First-principles data

a-InGaZnO (In:Ga:Zn = 1:3:6), O atom (of a hydroxyl; neighbours Zn at 1.94 Å (which has 3 O), Zn at 2.01 Å (4 O), Zn at 2.15 Å (4 O); H at 0.994 Å; 0.99 Å from the defect) at interstitial H (charge +1; as a hydroxyl; nearest metals Zn at 2.4 Å, Zn at 2.5 Å, Zn at 2.5 Å, Zn at 2.6 Å and Ga at 2.8 Å); DFT (r2SCAN) (remark: not checked against measurements; a learned potential made the glass; without the cell's charged background, about 0.2 eV higher per unit of positive charge; with the core hole its sign may differ); initial-state O 1s binding-energy shift (relative to its element's mean in the defect-free film): 1.49 eV; initial-state O 1s binding-energy shift (relative to the same atom without the defect): 1.78 eV